formula  symmetry  case  functional  density of states within about 0.2 eV of the Fermi energy [states/eV per atom]
TaN (tantalum mononitride)  P6̄2m  (101̄0) facet, film thickness 16.6 Å  GGA-PBE  0.250
CoSi₂ (cobalt disilicide)  -  (110) film, ≈10-Å-thick layer  GGA-PBE  0.483
LaIrP  I41md  (110) surface, 4.4 Å film  GGA-PBEsol  0.570
ZrGa3  I4/mmm  (100) surface, 5.9 Å film  r²SCAN  0.528